First-principles data

AlSiP (Pmn21) by DD-r2SCANH -> calculated electronic band gap 1.69 eV
Sc2CdO4 (Fd-3m) by DFT-HSE06 -> calculated electronic band gap 4.49 eV
LiAsP2O7 (C2) by DFT-HSE06 -> calculated electronic band gap 5.38 eV
Bi2Li3Te (P4/nmm) by r2SCAN+rVV10 -> calculated electronic band gap 0.00 eV
yttrium disulfide (C2/m) by DFT-HSE06 -> calculated electronic band gap 2.87 eV
Bi6Sm5 (P4/nmm) by r2SCAN+rVV10 (remark: 4f levels left out) -> calculated electronic band gap 0.00 eV
Ru3ScC (Pm-3m) by DFT-r2SCAN -> calculated electronic band gap 0.00 eV
BaGeO7Te2 (Ama2) by r2SCAN+rVV10 -> calculated electronic band gap 2.74 eV